Ge2 Sr1 Zn2 (space group I4/mmm), relaxed using the r2SCAN functional by PBEsol => Fermi velocity averaged over the Fermi surface 7.64 ×10⁵ m/s
single gas-phase pair of neutral N and W atoms, lowest electronic state identified by scalar-relativistic r2SCAN => gap from the lowest to the next electron configuration found with the atoms 0.6 Å apart 0.91 eV, gap from the lowest to the next electron configuration found with the atoms 0.7 Å apart 0.28 eV, gap from the lowest to the next electron configuration found with the atoms 0.8 Å apart 0.17 eV, gap from the lowest to the next electron configuration found with the atoms 0.9 Å apart 0.68 eV, gap from the lowest to the next electron configuration found with the atoms 1.3 Å apart 0.83 eV, gap from the lowest to the next electron configuration found with the atoms 1.4 Å apart 0.74 eV
interstitial H near the interface of SiO2 on Si(001) under 1.5% biaxial tension, amorphous SiO$_2$ layer, 5.5 Å away from interface 1, bonded to 1 oxygen when the charge is +1 and to 1 silicon when it is -1 by HSE06 (remark: one site in one model; one charge is only metastable; this method missed its lab check; includes rebonding) => ΔQ (+1/0) 4.7 amu^½ Å
EtOH adsorbed on bare monoclinic WO3(001), coverage 0.92 per nm², intact by r2SCAN+rVV10 => E$_{ads}$ (negative for stable adsorption) -1.46 eV